r²SCAN run on K2Ta2O5 (#131) finished: polarization-dependent reflectance difference (633 nm) = 59 points, average interband ε2 from 800 to 2500 nm = 2.7, average C_abs/V of a small sphere in water (λ = 700–1350 nm) = 34.3 μm² per μm³, average C_abs/V of a small sphere in water (λ = 400–700 nm) = 8.3 μm² per μm³
r2SCAN+rVV10 run on Sr3NdGe4O12 (#229) finished: polarization-dependent reflectance difference (633 nm) = 0 points, average interband ε2 from 800 to 2500 nm = 0.0, average C_abs/V of a small sphere in water (λ = 700–1350 nm) = 36.8 μm² per μm³, average C_abs/V of a small sphere in water (λ = 400–700 nm) = 1.3 μm² per μm³
r2SCAN+rVV10 run on Sr3NdO4 (#221) finished: polarization-dependent reflectance difference (633 nm) = 0 points, average interband ε2 from 800 to 2500 nm = 0.4, average C_abs/V of a small sphere in water (λ = 700–1350 nm) = 42.4 μm² per μm³, average C_abs/V of a small sphere in water (λ = 400–700 nm) = 11.3 μm² per μm³
r²SCAN run on GaSn9 (#82), wavelength: 633, thickness: 10 finished: polarization-dependent reflectance difference (633 nm) = 0 points
r²SCAN run on Sr2NbWO5N (#47), wavelength: 633, thickness: 10 finished: polarization-dependent reflectance difference (633 nm) = 6 points
r2SCAN+rVV10 run on Sr3Ag8TiNb3O13 (P-1), wavelength: 633, thickness: 10 finished: polarization-dependent reflectance difference (633 nm) = 12 points
r²SCAN run on LaNb3O8 (#38) finished: polarization-dependent reflectance difference (633 nm) = 48 points, average interband ε2 from 800 to 2500 nm = 1.2, average C_abs/V of a small sphere in water (λ = 700–1350 nm) = 21.4 μm² per μm³, average C_abs/V of a small sphere in water (λ = 400–700 nm) = 9.7 μm² per μm³
r²SCAN run on MgTi3N4 (Pm-3m) finished: polarization-dependent reflectance difference (633 nm) = 0 points, average interband ε2 from 800 to 2500 nm = 4.1, average C_abs/V of a small sphere in water (λ = 700–1350 nm) = 21.4 μm² per μm³, average C_abs/V of a small sphere in water (λ = 400–700 nm) = 12.8 μm² per μm³
r²SCAN run on Ca2RhO4 (#64) finished: polarization-dependent reflectance difference (633 nm) = 6 points, average interband ε2 from 800 to 2500 nm = 0.5, average C_abs/V of a small sphere in water (λ = 700–1350 nm) = 7.3 μm² per μm³, average C_abs/V of a small sphere in water (λ = 400–700 nm) = 15.3 μm² per μm³
r2SCAN+rVV10 run on Ta2N3 (#115) finished: polarization-dependent reflectance difference (633 nm) = 13 points
r²SCAN run on LiSc2HfO2N2 (#47) finished: polarization-dependent reflectance difference (633 nm) = 47 points, average interband ε2 from 800 to 2500 nm = 1.1, average C_abs/V of a small sphere in water (λ = 700–1350 nm) = 34.8 μm² per μm³, average C_abs/V of a small sphere in water (λ = 400–700 nm) = 14.6 μm² per μm³
r²SCAN run on Y6Bi2O6Te (#139) finished: polarization-dependent reflectance difference (633 nm) = 14 points, color coordinate difference a* − b* = 27
r²SCAN run on La2O2Te5 (#63) finished: polarization-dependent reflectance difference (633 nm) = 74 points
r2SCAN+rVV10 run on LiMg3Pd2AgSn3 (P3m1) finished: polarization-dependent reflectance difference (633 nm) = 3 points, color coordinate difference a* − b* = 39
r²SCAN run on Li2Cu5S5 (#194) finished: polarization-dependent reflectance difference (633 nm) = 30 points, average interband ε2 from 800 to 2500 nm = 9.2, average C_abs/V of a small sphere in water (λ = 700–1350 nm) = 29.8 μm² per μm³, average C_abs/V of a small sphere in water (λ = 400–700 nm) = 14.3 μm² per μm³
r²SCAN run on Sr7Bi2F10 (#139) finished: polarization-dependent reflectance difference (633 nm) = 72 points, average interband ε2 from 800 to 2500 nm = 0.1, average C_abs/V of a small sphere in water (λ = 700–1350 nm) = 42.8 μm² per μm³, average C_abs/V of a small sphere in water (λ = 400–700 nm) = 3.6 μm² per μm³